Calculated properties

r²SCAN run on Nb₃GaC [Cmcm] finished: plasma energy = 3.3 eV, root mean square Fermi speed = 0.37 ×10⁶ m/s, coupling weighted logarithmic mean phonon energy = 21 meV, coupling weighted root mean square phonon energy = 29 meV, lambda times mean square phonon energy = 440 meV², phonon energy below which half of lambda lies = 20 meV
PBEsol run on Ti₂S [Pnnm] finished: plasma energy (a) = 1.9 eV, plasma energy (b) = 2.0 eV, plasma energy (c) = 2.6 eV
r²SCAN run on Y₄ZrN₅ [I4/m] finished: plasma energy (a) = 3.9 eV, plasma energy (c) = 4.2 eV
r²SCAN run on Hf₅ZnSb₃ [P6₃/mcm] finished: plasma energy = 2.7 eV, root mean square Fermi speed = 0.38 ×10⁶ m/s, states of both spins at Fermi level = 0.41 per eV per atom, electron phonon coupling lambda = 0.32, transport electron phonon coupling = 0.33, phonon energy below which half of the transport coupling lies = 12 meV
PBEsol + SOC run on Sc₂AsTe [P6₃/mmc] finished: plasma energy = 3.3 eV, root mean square Fermi speed = 0.42 ×10⁶ m/s, states of both spins at Fermi level = 0.52 per eV per atom, electron phonon coupling lambda = 0.21, transport electron phonon coupling = 0.24, phonon energy below which half of the transport coupling lies = 24 meV
r²SCAN run on BiPdSe [P2₁3] finished: plasma energy = 2.9 eV, root mean square Fermi speed = 0.38 ×10⁶ m/s, states of both spins at Fermi level = 0.49 per eV per atom, electron phonon coupling lambda = 0.40, transport electron phonon coupling = 0.40, phonon energy below which half of the transport coupling lies = 13 meV
r²SCAN run on ScNiGa₂ [Cmcm] finished: plasma energy = 4.1 eV, root mean square Fermi speed = 0.51 ×10⁶ m/s, coupling weighted logarithmic mean phonon energy = 18 meV, coupling weighted root mean square phonon energy = 21 meV, lambda times mean square phonon energy = 120 meV², phonon energy below which half of lambda lies = 18 meV
PBEsol + SOC run on MgAu₂Ga [P6₃/mmc] finished: plasma energy = 6.1 eV, root mean square Fermi speed = 1.07 ×10⁶ m/s, coupling weighted logarithmic mean phonon energy = 10 meV, coupling weighted root mean square phonon energy = 14 meV, lambda times mean square phonon energy = 58 meV², phonon energy below which half of lambda lies = 9.0 meV
r²SCAN run on cubic perovskite BaNbO₃ [Pm3̄m] finished: plasma energy = 4.7 eV, root mean square Fermi speed = 0.68 ×10⁶ m/s, coupling weighted logarithmic mean phonon energy = 38 meV, coupling weighted root mean square phonon energy = 48 meV, lambda times mean square phonon energy = 470 meV², phonon energy below which half of lambda lies = 46 meV
r²SCAN run on Mg₂Cu [Fddd] finished: plasma energy = 5.7 eV, root mean square Fermi speed = 0.90 ×10⁶ m/s, states of both spins at Fermi level = 0.28 per eV per atom, electron phonon coupling lambda = 0.19, transport electron phonon coupling = 0.19, phonon energy below which half of the transport coupling lies = 18 meV
r²SCAN run on WCoP₂ [P6₃/mmc] finished: plasma energy = 4.5 eV, root mean square Fermi speed = 0.46 ×10⁶ m/s, coupling weighted logarithmic mean phonon energy = 23 meV, coupling weighted root mean square phonon energy = 29 meV, lambda times mean square phonon energy = 380 meV², phonon energy below which half of lambda lies = 20 meV
r²SCAN run on CaIn [I4/mmm] finished: plasma energy = 4.1 eV, root mean square Fermi speed = 0.67 ×10⁶ m/s, coupling weighted logarithmic mean phonon energy = 10 meV, coupling weighted root mean square phonon energy = 13 meV, lambda times mean square phonon energy = 56 meV², phonon energy below which half of lambda lies = 9.6 meV
r²SCAN run on Pd₂In₃ [P3̄m1] finished: plasma energy = 5.8 eV, root mean square Fermi speed = 0.98 ×10⁶ m/s, coupling weighted logarithmic mean phonon energy = 11 meV, coupling weighted root mean square phonon energy = 13 meV, lambda times mean square phonon energy = 42 meV², phonon energy below which half of lambda lies = 12 meV
r²SCAN run on 4H-Ag finished: plasma energy = 9.2 eV, root mean square Fermi speed = 1.45 ×10⁶ m/s, states of both spins at Fermi level = 0.27 per eV per atom, electron phonon coupling lambda = 0.15, transport electron phonon coupling = 0.14, phonon energy below which half of the transport coupling lies = 12 meV; vs lab value: Ag (Fm-3m): plasma energy = 9.1 eV (300 K, infrared Drude fit), electron–phonon coupling constant = 0.1 (empirical, from tunnelling, Tc and specific heat)
r²SCAN run on NbV₂C₂ [R3̄m] finished: plasma energy = 4.8 eV, root mean square Fermi speed = 0.44 ×10⁶ m/s, states of both spins at Fermi level = 0.50 per eV per atom, electron phonon coupling lambda = 0.39, transport electron phonon coupling = 0.42, phonon energy below which half of the transport coupling lies = 32 meV
PBEsol + SOC run on Th3P4-type La₃Te₄ finished: plasma energy = 2.1 eV, root mean square Fermi speed = 0.23 ×10⁶ m/s, states of both spins at Fermi level = 0.95 per eV per atom, electron phonon coupling lambda = 0.65, transport electron phonon coupling = 0.65, phonon energy below which half of the transport coupling lies = 10 meV